regular Si–Si linkage near the (001) Si/SiO2 interface (model #3), 1.6 Å into the Si from interface 1, total charge 0, reaction: Si-Si + NH3 → Si-NH2 + H-Si | r2SCAN+rVV10 + transition-state theory with a kT/h prefactor (remark: one path at one site in one model; more than one step, with one saddle converged; not checked against measurements) | decadic logarithm of the forward rate constant in 1/s, corrected for zero-point energy, at 125 °C: -19.7 | decadic logarithm of the forward rate constant in 1/s, corrected for zero-point energy, at 400 °C: -6.1 | log10 kr (s⁻¹, ZPE-corrected, T = 125 °C): -7.6 | log10 kr (s⁻¹, ZPE-corrected, T = 400 °C): 1.0
a-InZnO (In:Zn = 1:2), Zn atom (neighbours O at 1.94, 2.02 and 2.03 Å; H at 1.64 Å; nearest metal Zn at 2.62 Å; 1.64 Å from the defect) at an O vacancy with one H 3.9 Å away (charge -1; as H on metal; the missing O was bonded to 1 In and 3 Zn; the metals nearest to the vacant site are In at 1.7 Å, Zn at 1.8 Å, In at 2.4 Å, In at 2.5 Å and Zn at 3.2 Å) | HSE06 ΔSCF on r2SCAN geometries (remark: not checked against measurements; a learned potential made the glass; it may ionize in a larger cell; metals trap two of the electrons, and in HSE06 such forms are almost never as stable as charge +1; includes a lasting rearrangement of the glass; without the cell's charged background, about 0.2 eV higher per unit of positive charge) | Zn 2p core-level binding energy shift relative to the Zn average in the defect-free film: 0.36 eV
Mg on W's site in amorphous W50Si20N30, mean over sites | PBEsol on r2SCAN geometries (remark: not checked against measurements; a learned potential made the glass) | energy of substitution with Mg and W chemical potentials taken from the bulk elements: 0.20 eV
Cu (Fm-3m), (100) cleavage with Ni replacing Cu atoms at the fracture plane, 1 Ni per 4 primitive in-plane unit cells (planar density 3.92 × 10¹⁴ cm⁻²), electrically neutral cell, fracture plane between layers initially 1.79 Å apart | r2SCAN+rVV10 on r2SCAN geometries (remark: the same calculation in r2SCAN missed its lab check) | E_seg per Ni atom (bulk → relaxed cleavage surface, negative values weaken cohesion): 0.39 eV | change in relaxed work of separation ΔW_sep/W_sep,0 relative to the pure crystal: 6.0 %
C-decorated Σ3(111)/[1-10] coherent twin GB in fcc-Rh, interstitial impurity, 1.33 impurity atoms per nm² | PBEsol + Landauer transport (remark: the same calculation in r2SCAN missed its lab check on pure metals' clean boundaries; the solute hardly binds there; the solute's site lies off the boundary plane; may not be converged) | ΔRA relative to the clean boundary: 0.0307 fΩ m² | AR: 0.109 fΩ m² | average electron reflection coefficient: 19.3 % | Landauer conductance divided by cross-sectional area: 1.775 ×10¹⁵ S/m²
thermal ALD of CuAl2 on Al-terminated θ-CuAl2(001) from Cu(hfac)(cod), then Al(CH3)2Cl, then H2, doses: 10 Pa for 2 s then 100 Pa for 10 s then 100 Pa for 10 s, with 5 s purges, cod: 1,5-cyclooctadiene, hfac: hexafluoroacetylacetonate | a mean-field microkinetic model on optB88-vdW//rev-vdW-DF2 (worse than guessing on published processes) (remark: this model missed its lab check; the precursor already loosens a ligand as it lands; the model has no sink for the precursor's carbon, so any that stays limits growth; saturation is unsure, as dense layers rebuild the surface; no growth of CuAl2, with solid Al2O3 favoured; that may be false, as this functional puts deposition too far uphill; not yet steady) | net growth per cycle (GPC) of Al at 100 °C: -0.013 atoms/nm² | net growth per cycle (GPC) of Cu at 100 °C: 0.00 atoms/nm²
gas-phase oxidative addition CuCp + SiH2Cl2 → Cu(SiH2Cl)CpCl | transition-state theory with Eckart tunneling on r2SCAN-D4//ωB97X-D3(BJ) (remark: the same calculation in ωB97M-V missed its lab check on rates; overstated, as the saddle lies below the reactants; may be far slower at low pressure) | common logarithm of the high-pressure limiting rate coefficient in cm³ molecule⁻¹ s⁻¹ at 100 °C: -9.5 | common logarithm of the high-pressure limiting rate coefficient in cm³ molecule⁻¹ s⁻¹ at 200 °C: -9.5 | common logarithm of the high-pressure limiting rate coefficient in cm³ molecule⁻¹ s⁻¹ at 300 °C: -9.4 | common logarithm of the high-pressure limiting rate coefficient in cm³ molecule⁻¹ s⁻¹ at 400 °C: -9.4
W_2 cluster on the buckled-dimer p(2×2) reconstruction of clean Si0.5Ge0.5(100), lowest-energy structure found, surface reactions included | rev-vdW-DF2 (remark: the same calculation in r2SCAN+rVV10 missed its lab check; it reacts with the surface, and a lower structure may well be missing) | energy per metal atom referenced to the bulk phase of the metal: 2.12 eV | cohesive energy per atom of the adsorbed cluster, including its bonding to the surface, vs. free atoms (positive = bound): 6.61 eV